Calculated properties

r2SCAN meta-GGA run on CsPuSbO6 (Imma) finished: magnetization M = 0.00 μB per atom